Computed values

With HSE06 hybrid DFT, we obtain for the Si_2Ge≡Ge• dangling bond with added F, near the SiO₂/relaxed Si₀.₇₅Ge₀.₂₅(001) interface (0.9 Å into the Si0.75Ge0.25 from interface 1) (remark: one site in one model; the passivant doesn't stay bonded at the defect; the defect moves or rebonds away from this site; this method missed its lab check) an isotropic hyperfine coupling constant A_iso of the 73Ge nucleus with the most spin density, charge state -1 of -184.9 MHz.